DFT results

According to Stillinger-Weber (force field), CdZn3S3Se in R3m has an average volume per atom of 21.8 Å³/atom. At the SevenNet-0 (machine-learned potential) level, SnGe6Pb in P3m1 shows an average volume per atom of 27.9 Å³/atom.